{"formula": "NiPdSe4Sr2", "sg": "C2/m", "xc": "evGW@r²SCAN", "calculated direct band gap [eV]": 0.698}
{"formula": "Sc5SnTe4", "sg": "I4/m", "xc": "PET-OMat-S (machine-learned potential)", "B0 [GPa]": 60}